{"compound": "OH-terminated amorphous SiO₂ (4.1 OH nm⁻²)", "system": "band of the skeletal bend at N bonded to two C and Hf (mixed with the skeletal bend at Hf bonded to five C, two N and O; one mode per cell) at the reacting site before the step O-H* + O-Hf(C5H5)(NMe2)2* → (O)2Hf(C5H5)(NMe2)* + HNMe2 (earlier: HfCp(NMe2)3 binds at O-H and loses NMe2 as HNMe2), in-plane cell area of 1.5 nm²", "method": "PBEsol", "remark": "not checked against measurements; one small patch, and a learned potential made the glass; less sure, as it couples to atoms that were held; rough, from few k-points", "infrared intensity (per cell, summed over both in-plane directions) [km/mol]": 7.4}
{"compound": "H-passivated Si(100)-2×1 surface made up of H–Si–Si–H dimers", "system": "band of the antisymmetric C-H stretch of CH2 bonded to C and Si (mixed with the antisymmetric C-H stretch of CH2 bonded to two C; one mode per cell) at the reacting site after the step Si-H* + Si(nPr)(OMe)3 → Si-Si(nPr)(OMe)2* + MeOH, in-plane cell area of 1.2 nm²", "method": "PBEsol", "remark": "not checked against measurements; the product may have lower forms", "infrared intensity (per cell, field normal to the surface) [km/mol]": 3.3}